Computed values

When the reaction MoHCp(CO)3* + O* → MoHCp(CO)2* + CO2* on Mo(110) is calculated with RPBE//rev-vdW-DF2 (remark: this method puts whole depositions too far uphill), the reaction energy (each species adsorbed separately) is 0.81 eV. When the fcc Rh(111)/Al(111) bimetal junction with fcc Al (bottom-up layer order, up to 2.6% applied strain, close-packed rows parallel) is calculated with r²SCAN (remark: an idealized interface), the interlayer spacing (between the lower Rh and the upper Al) is 1.94 Å and the shortest Rh-Al distance (between the lower Rh and the upper Al) is 2.51 Å. When an O atom (bonded to 2 In and 1 Zn; 2.51 Å from the defect) at an O vacancy (charge +2; the missing O was bonded to 3 In; nearest metals In at 2.3 Å, In at 2.5 Å, In at 3.0 Å, In at 3.2 Å and In at 3.3 Å) in a-In–Ga–Zn–O with cation ratio In:Ga:Zn = 5:1:6 is calculated with r²SCAN (remark: not checked against measurements; a learned potential made the glass; includes a lasting rearrangement of the glass; without the cell's charged background, about 0.2 eV higher per unit of positive charge; with the core hole its sign may differ), the initial-state O 1s binding-energy shift (relative to its element's mean in the defect-free film) is -0.04 eV and the initial-state O 1s binding-energy shift (relative to the same atom without the defect) is 0.43 eV. When BaRu4Sb12 [Im-3] (r2SCAN structure) is calculated with HSE06 + Boltzmann transport with a constant mean free path (remark: not checked against measurements), the transverse orbital magnetoresistance Δρ/ρ (averaged over three axes, with field times mean free path at 100 T nm) is 3.6 %, the transverse orbital magnetoresistance Δρ/ρ (averaged over three axes, with field times mean free path at 1000 T nm) is 80 %, the longitudinal orbital magnetoresistance Δρ/ρ (averaged over three axes, with field times mean free path at 100 T nm) is 1.4 % and the longitudinal orbital magnetoresistance Δρ/ρ (averaged over three axes, with field times mean free path at 1000 T nm) is 17 %. We ran PBE0-D3(BJ)//ωB97X-D3(BJ) on the gas-phase dissociative ionization e⁻ + TiCpMe2 → TiMe2⁺ + Cp + 2 e⁻ (remark: not checked against measurements) and found that its thermochemical threshold energy at 0 K is 10.72 eV. When gaseous BCl3(OMe2) (name: trichloro(dimethyl ether)boron) is calculated with PBE0-D3(BJ)//ωB97X-D3(BJ) (remark: not checked against measurements), the vertical ionization energy is 10.01 eV, the adiabatic ionization energy is 9.65 eV and the adiabatic electron affinity (the anion is in loosely held pieces) is 1.76 eV. We ran ωB97M-V//ωB97X-D3(BJ) on gaseous ClO3 (name: chlorine trioxide) (remark: not checked against measurements) and found that its vertical ionization energy is 12.15 eV, its adiabatic ionization energy is 11.05 eV, its vertical electron affinity is 3.41 eV and its anion vertical detachment energy is 4.53 eV. When a Zn atom (bonded to 4 O at 1.95 to 2.09 Å; 6.3 Å into the amorphous InGaZnO4 from the interface) in a stack of amorphous SiO2 on amorphous InGaZnO4 is calculated with HSE06 ΔSCF (remark: atoms' shifts narrowly missed their lab check; one small model of the interface), the core-level Zn 2p binding-energy shift (relative to the mean line inside the amorphous InGaZnO4) is 0.21 eV.